We ran B2GP-PLYP-D3(BJ)//ωB97X-D3(BJ) on the gas-phase dissociative ionization e⁻ + SiMe3Cl → SiMe2Cl + CH3⁺ + 2 e⁻ (remark: not checked against measurements) and found that its reaction threshold energy from thermochemistry at 0 K is 13.64 eV. When the gas-phase dissociative ionization e⁻ + ZrCl2(NEt2) → ZrCl2⁺ + NEt2 + 2 e⁻ is calculated with PBE0-D3(BJ)//ωB97X-D3(BJ) (remark: not checked against measurements), the reaction threshold energy from thermochemistry at 0 K is 11.23 eV. We ran B2GP-PLYP-D3(BJ)//ωB97X-D3(BJ) on Cl⁻ production by DEA to gas-phase SiCl<sub>3</sub>(SH) with SiCl<sub>2</sub>(SH) as the neutral fragment (remark: not checked against measurements) and found that its reaction threshold energy from thermochemistry at 0 K is 1.04 eV. When ion-pair production in the gas phase (e + IrO<sub>2</sub>I → IrOI⁺ + O⁻ + e) is calculated with ωB97M-V//ωB97X-D3(BJ) (remark: not checked against measurements; unsure, as CCSD(T) disagrees; a ground state's spin is unsure; spin-contaminated), the reaction threshold energy from thermochemistry at 0 K is 12.83 eV. When the gas-phase dissociative electron attachment e⁻ + Ge(CH2SiMe3)Cl3 → Ge(CH2SiMe3)Cl2 + Cl⁻ is calculated with ωB97M-V//ωB97X-D3(BJ) (remark: not checked against measurements), the reaction threshold energy from thermochemistry at 0 K is 0.41 eV. We ran ωB97M-V//ωB97X-D3(BJ) on O⁻ production by DEA to gas-phase MnO<sub>2</sub> with MnO as the neutral fragment (remark: not checked against measurements; unsure, as CCSD(T) disagrees) and found that its reaction threshold energy from thermochemistry at 0 K is 2.40 eV. When Cl⁻ production by DEA to gas-phase NbF<sub>4</sub>Cl with NbF<sub>4</sub> as the neutral fragment is calculated with r²SCAN-D4//ωB97X-D3(BJ) (remark: not checked against measurements), the reaction threshold energy from thermochemistry at 0 K is 0.29 eV. When the gas-phase reaction e + MoH<sub>4</sub> → MoH<sub>3</sub>⁺ + H + 2e with rearrangement of the fragment ion is calculated with ωB97M-V//ωB97X-D3(BJ) (remark: not checked against measurements), the reaction threshold energy from thermochemistry at 0 K is 9.95 eV. When the gas-phase electron-impact dissociative ionization InCl<sub>2</sub>(NiPr<sub>2</sub>) + e⁻ → NiPr<sub>2</sub>⁺ (rearranged) + InCl<sub>2</sub> + 2e⁻ is calculated with ωB97M-V//ωB97X-D3(BJ) (remark: not checked against measurements), the reaction threshold energy from thermochemistry at 0 K is 7.55 eV. We ran CCSD(T)//ωB97X-D3(BJ) on the electron-induced heterolysis TiF(OH) → TiF⁺ + OH⁻ in the gas phase (remark: not checked against measurements) and found that its reaction threshold energy from thermochemistry at 0 K is 10.59 eV. When the gas-phase EI fragmentation GeOI + e⁻ → [GeO]⁺ + I + 2e⁻ is calculated with r²SCAN-D4//ωB97X-D3(BJ) (remark: not checked against measurements), the reaction threshold energy from thermochemistry at 0 K is 11.53 eV. We ran PBE0-D3(BJ)//ωB97X-D3(BJ) on the gas-phase ion-pair formation e⁻ + LaCl3(OMe2) → LaCl3⁻ + Me2O⁺ + e⁻ (remark: not checked against measurements) and found that its reaction threshold energy from thermochemistry at 0 K is 9.29 eV. When the gas-phase EI fragmentation AlOI + e⁻ → [AlI]⁺ + O + 2e⁻ is calculated with ωB97M-V//ωB97X-D3(BJ) (remark: not checked against measurements), the reaction threshold energy from thermochemistry at 0 K is 13.05 eV. We ran ωB97M-V//ωB97X-D3(BJ) on the gas-phase EI fragmentation SiHClBr + e⁻ → [SiHBr]⁺ + Cl + 2e⁻ (remark: not checked against measurements) and found that its reaction threshold energy from thermochemistry at 0 K is 12.24 eV. When the gas-phase dissociative ionization e⁻ + HfEtCl → HfCl + C2H5⁺ + 2 e⁻ is calculated with r²SCAN-D4//ωB97X-D3(BJ) (remark: not checked against measurements; the spin-orbit correction may lower a closed shell slightly too much), the reaction threshold energy from thermochemistry at 0 K is 11.18 eV. When the gas-phase dissociative electron attachment e⁻ + WMe5 → WMe4⁻ + CH3 is calculated with B2GP-PLYP-D3(BJ)//ωB97X-D3(BJ) (remark: not checked against measurements), the reaction threshold energy from thermochemistry at 0 K is 1.64 eV. We ran CCSD(T)//ωB97X-D3(BJ) on dissociative electron attachment to gas-phase MgF(NH<sub>2</sub>) producing MgF⁻ and NH<sub>2</sub> (remark: not checked against measurements) and found that its reaction threshold energy from thermochemistry at 0 K is 2.19 eV. When the gas-phase dissociative electron attachment e⁻ + CF2=CFCH=CH2 → CH2CHCCF2⁻ + F (parent molecule: 1,1,2-trifluoro-1,3-butadiene) is calculated with ωB97M-V//ωB97X-D3(BJ) (remark: not checked against measurements), the reaction threshold energy from thermochemistry at 0 K is 3.09 eV. We ran ωB97M-V//ωB97X-D3(BJ) on the gas-phase dissociative ionization e⁻ + BMe(AsH3) → B(AsH3) + CH3⁺ + 2 e⁻ (remark: not checked against measurements; a ground state's spin is unsure) and found that its reaction threshold energy from thermochemistry at 0 K is 13.62 eV. We ran PBE0-D3(BJ)//ωB97X-D3(BJ) on the gas-phase electron-impact dissociative ionization e + AlF<sub>3</sub>(C<sub>2</sub>H<sub>4</sub>) → AlF<sub>3</sub>⁺ + C<sub>2</sub>H<sub>4</sub> + 2e (remark: not checked against measurements) and found that its reaction threshold energy from thermochemistry at 0 K is 14.70 eV. We ran B2GP-PLYP-D3(BJ)//ωB97X-D3(BJ) on the gas-phase dissociative ionization e⁻ + GaCl3(OMe2) → GaCl3 + Me2O⁺ + 2 e⁻ (remark: not checked against measurements) and found that its reaction threshold energy from thermochemistry at 0 K is 10.95 eV. When the gas-phase dissociative electron attachment e⁻ + SnCl2(OtBu) → SnCl(OtBu) + Cl⁻ is calculated with B2GP-PLYP-D3(BJ)//ωB97X-D3(BJ) (remark: not checked against measurements), the reaction threshold energy from thermochemistry at 0 K is -1.77 eV. We ran PBE0-D3(BJ)//ωB97X-D3(BJ) on the gas-phase ion-pair formation e⁻ + LaCl2(NHMe) → LaCl(NHMe)⁺ + Cl⁻ + e⁻ (remark: not checked against measurements) and found that its reaction threshold energy from thermochemistry at 0 K is 7.08 eV. We ran PBE0-D3(BJ)//ωB97X-D3(BJ) on O⁻ production by DEA to gas-phase WO(NH<sub>2</sub>)<sub>2</sub> with W(NH<sub>2</sub>)<sub>2</sub> as the neutral fragment (remark: not checked against measurements; a ground state's spin is unsure) and found that its reaction threshold energy from thermochemistry at 0 K is 6.36 eV.